Computed values

## polar orthorhombic HfO₂ (space group 29) with cation-site Lu at 6.25% and compensating O vacancies on 1.56% of the O sublattice, (111) film at -2% biaxial strain, one quasi-random Hf30Lu2O63 cell, uniform polarization reversal through the tetragonal structure
DFT-PBEsol results
remark: not checked against measurements
transition-state energy for polarization switching, relative to the initial polar state: 49.5 meV per formula unit
end-point energy difference of the switching path (final minus initial) at fixed dopant arrangement: 11.3 meV per formula unit
P_s along c (ΔP/2): 53.2 μC/cm2

## wurtzite Al0.67Sc0.33N with Hf on 8.33% of the cation sites and C on 8.33% of the anion sites, stress-free, one quasi-random Al28Sc16Hf4C4N44 cell, lowest unconstrained path found for polarization reversal in 48 formula units
DFT (LDA) results
remark: not checked against measurements
transition-state energy for polarization switching, relative to the initial polar state: 30.8 meV per formula unit